Calculated properties

With r²SCAN ΔSCF, we obtain for Ge on Zr's site next to Ti on Zr's site in monoclinic ZrO2 (P21/c) (charge 0, atom: Ge with 6 O at 1.87 to 2.26 Å, part of the defect) (remark: such values missed their lab check) a ΔEB(Ge 2p) relative to Ge_Zr (q = 0) of -0.07 eV, an initial-state term of ΔEB(Ge 2p) (reference: Ge on the Zr site, defect charge 0) of -0.09 eV and a final-state relaxation contribution to the Ge 2p BE shift (reference: Ge on the Zr sublattice at charge 0) of 0.02 eV.